Simulation summary

GaP with 4×10¹³ cm⁻³ C at +0.5% strain; effective-mass theory with HSE06 parameters and dopant level (remark: the next with an even envelope); splitting to the next level: 28.9 meV
Ga-doped Si (1×10¹³ cm⁻³) under +0.45% strain; VASP (PBEsol) (remark: the next with an even envelope); splitting to the next level: 30.3 meV
+0.35%-strained Si containing 1×10¹⁶ B atoms/cm³; VASP (PBEsol) (remark: the next with an even envelope); splitting to the next level: 23.6 meV
GaP (dopant: Mg, doping level: 1×10¹³/cm³, strain: +0.6%); effective-mass theory with HSE06 parameters and dopant level (remark: the next with an even envelope); splitting to the next level: 32.6 meV
Sb-doped Si (3×10¹³ cm⁻³) under +0.15% strain; VASP (PBEsol) (remark: the next with an even envelope); splitting to the next level: 2.92 meV
P-doped Si (3×10¹⁴ cm⁻³); VASP (PBEsol) (remark: the next with an even envelope); splitting to the next level: 7.21 meV
GaAs (dopant: Zn, doping level: 2×10¹³/cm³, strain: +0.55%); VASP (r²SCAN) (remark: the next with an even envelope); splitting to the next level: 16.3 meV